Computed values

Task: estimate the HSE06 result for BaGeP2 (I-42d).
Answer: computed band gap 1.2 eV

Q: What does HSE06 give for FrPdH (Cmcm)?
A: The computed band gap is 1.8 eV.

Task: estimate the PBE0 result for CdZn2S3 (I-4m2) (+2.25% (001) biaxial strain).
Answer: computed band gap 3.4 eV

Q: What does r2SCAN give for TiIrRhCu (Pmmm)?
A: The computed band gap is 0.0 eV.

Q: What does PBEsol give for K2SeO4 (I4/mmm) (remark: doubtful: the gap is so narrow that the bands may be crossed or inverted)?
A: The computed band gap is 0.0 eV.

Q: What does HSE06 give for BaSrCd4Ag2Zn2 (Amm2)?
A: The computed band gap is 0.0 eV.

Task: estimate the LDA result for Zr2InAl (P4/mmm) (+0.5% (100) biaxial strain).
Answer: computed band gap 0.0 eV

Q: What does HSE06 give for TaSc2Ru3 (P4/mmm)?
A: The computed band gap is 0.0 eV.

Q: What does optB86b-vdW give for Ti2Mo2S5Te3 (P3m1)?
A: The computed band gap is 0.0 eV.

Q: What does BEEF-vdW give for Sc2AlIn (Fm-3m)?
A: The computed band gap is 0.0 eV.

Q: What does r2SCAN give for In3P2N (Imm2)?
A: The computed band gap is 0.0 eV.

Q: What does vdW-DF-C09 give for K2MgGeO4 (I-4)?
A: The computed band gap is 3.6 eV.

Q: What does B1WC give for Si6GeC5 (P31m) (+3% shear strain between [1-100] and [0001])?
A: The computed band gap is 2.3 eV.

Q: What does HISS+SOC give for eta-AuSn4 (Ccce) (-0.8% (010) biaxial strain)?
A: The computed band gap is 0.0 eV.

Q: What does r2SCAN give for CsNa2LaCl6 (R3) (using the CsNa2YCl6 cell parameters)?
A: The computed band gap is 5.0 eV.

Q: What does HSE06 give for orthorhombic Ag3Sn (+1% (001) biaxial strain)?
A: The computed band gap is 0.0 eV.
In the lab, unstrained Ag3Sn (Pmmn) shows a band gap of 0 eV (a metal, no gap).